compound & space group & method & E_f [eV per atom] \\
\hline
tetragonal Ca₂BeSi₂O₇ & P4̄2₁m, no. 113 & DFT-r2SCAN & -3.2 \\